the reaction 1/2 IrSi(s) + Ir(CH2CHCH2)3(g) → 1/2 Ir3Si(s) + 21/4 C(s) + 15/4 CH4(g) was studied in rev-vdW-DF2 (remark: this method missed its lab check, putting depositions too far uphill), where its reaction energy without zero-point or thermal corrections equals -5.64 eV, its Gibbs reaction energy at 200 °C, all gases at 1 bar each equals -7.37 eV, its Gibbs reaction energy at 300 °C, all gases at 1 bar each equals -7.69 eV and its Gibbs reaction energy at 400 °C, all gases at 1 bar each equals -8.00 eV. Within optB88-vdW//rev-vdW-DF2, the reaction Ru(dmbd)(CO)3(g) → Ru(s) + dmbd(g) + 3 CO(g) (dmbd: 2,3-dimethylbutadiene) (remark: this method missed its lab check, putting depositions too far uphill) is found to have a reaction energy without zero-point or thermal corrections of 2.77 eV, a Gibbs reaction energy at 200 °C, all gases at 1 bar each of 0.46 eV, a Gibbs reaction energy at 300 °C, all gases at 1 bar each of 0.02 eV and a Gibbs reaction energy at 400 °C, all gases at 1 bar each of -0.41 eV.